First-principles data

According to HSE06 on r2SCAN+rVV10 geometries, untwisted (0°) bilayer CaI2 in the AbC BcA registry (anion positions in capital letters, lowest atomic plane first) (remark: not checked against measurements) has a calculated bandgap energy of 4.85 eV.
At the DFT (r2SCAN) level, an O atom (bonded to 4 In; 2.68 Å from the defect) at an O vacancy with one H 3.9 Å away (charge +1; as H on metal; the missing O was bonded to 1 In and 3 Zn; the metals nearest to the vacant site are Zn at 2.0 Å, Zn at 2.1 Å, Zn at 2.4 Å, In at 2.5 Å and In at 3.0 Å) in amorphous indium gallium zinc oxide with an atomic ratio of In:Ga:Zn = 3:1:1 (remark: not checked against measurements; a learned potential made the glass; without the cell's charged background, about 0.2 eV higher per unit of positive charge; with the core hole its sign may differ) shows a ΔE_B(O 1s, initial state) with respect to the pristine-film O average of 0.29 eV and an initial-state O 1s core-level binding energy shift relative to the same atom in the defect-free structure of 0.04 eV.